Calculated properties

Task: estimate the DFT (r2SCAN) result for ScTe2 in Immm.
Answer: λ_ep 0.45, share of the total EPC constant due to the three lowest-frequency phonon branches 30 %, SC transition temperature (Tc) 0.45 K, anisotropic superconducting transition temperature 0.47 K, McMillan superconducting critical temperature 0.54 K and Tc (Allen-Dynes) 0.55 K